{"compound": "monoclinic CoWMo₆", "space_group": "No. 12", "method": "rev-vdW-DF2", "remark": "not the ground state; doubtful: it includes the strain energy of another functional's geometry", "mixing enthalpy with respect to Immm WMo₃ and Immm CoMo₃ [meV atom⁻¹]": 12.81}